Computed values

PET-MAD-S 1.6 (machine-learned potential) gives trigonal TiTa2Mo6 in P-31m a volume per atom of 16.2 Å³/atom. HSE06 predicts that tetragonal Ag2ZnSiTe4 in I-42m has a calculated largest gap near EF of 0.988 eV and a calculated energy gap between occupied and unoccupied states of 0.988 eV. r2SCAN predicts that a (110)-oriented surface of tetragonal HfNb2CN2 in I4mm (4.4 Å film) has a mean NN distance of 2.154 Å, a slab thickness between the outermost nuclei of 2.618 Å and a shortest interatomic contact of 2.073 Å. r2SCAN gives monoclinic HfNbCoGe2 in C2/m a mean separation ⟨d⟩ between cobalt and its 4 closest neighbors of 2.333 Å.